Compound, Case, Method, Remark, Result
cyclic CH(O)CH₂CHCHCHCH₂CH₂CH adsorbed on the Cu(111) surface, -, rev-vdW-DF2, this method missed its lab check, "formation energy referenced to gas-phase H₂O, CH₄ and H₂ 8.89 eV"
O at an interstitial site in amorphous In-Ga oxide (In:Ga = 3:1 at. ratio), "at a site where it rests at charge 0 as a peroxide ion, with O bonded to In at 2.13 Å, In at 2.32 Å, In at 2.38 Å, and O bonded to In at 2.14 Å, In at 2.15 Å, Fermi level at the conduction band minimum, against ½O2", HISS, "a learned potential made the glass; not checked against measurements, and a related check on crystals missed; one site in one model", formation energy of the defect in the 0 charge state 1.08 eV